At the r2SCAN+rVV10 level, amorphous Si59Li30B11 oxide (remark: a learned potential made the glass) shows a P-wave velocity V_P of 5.81 km/s and a v_T of 3.46 km/s. At the r2SCAN+rVV10 level, amorphous 77.3SiO₂–22.7B₂O₃ (mol%) (remark: a learned potential made the glass) shows a P-wave velocity V_P of 4.98 km/s and a v_T of 2.85 km/s. At the r2SCAN+rVV10 level, a-Si₀.₇₇Zr₀.₁₈B₀.₀₅O₁.₂₉₃N₀.₄₅₄ (remark: a learned potential made the glass) shows a P-wave velocity V_P of 6.42 km/s and a v_T of 3.71 km/s. According to r2SCAN+rVV10, amorphous Al32P23Si23B22 oxide (remark: a learned potential made the glass) has a P-wave velocity V_P of 5.51 km/s and a v_T of 3.22 km/s. At the r2SCAN+rVV10 level, amorphous Al45B39Si16 oxynitride with 46% N (remark: a learned potential made the glass) shows a P-wave velocity V_P of 8.18 km/s and a v_T of 4.52 km/s. According to r2SCAN+rVV10, a-Si₀.₅₆B₀.₂₉Al₀.₁₅O₁.₀₈₃N₀.₄₆₄ (remark: a learned potential made the glass; the cells have voids) has a P-wave velocity V_P of 6.91 km/s and a v_T of 4.00 km/s. At the r2SCAN+rVV10 level, amorphous Nb93La7 oxide (remark: a learned potential made the glass) shows a P-wave velocity V_P of 4.58 km/s and a v_T of 2.52 km/s. According to r2SCAN+rVV10, amorphous 38.9B₂O₃–31.9SiO₂–29.2CaO (mol%) (remark: a learned potential made the glass; the cells have voids) has a P-wave velocity V_P of 5.38 km/s and a v_T of 3.00 km/s.